Calculated properties

Al3InP2O10 (P1) by DFT (PBE) (remark: doubtful: it includes the strain energy of another functional's geometry) → excess enthalpy over a mechanical mixture of P-1 In2PO5 and P-1 Al2PO5 -113.4 meV atom⁻¹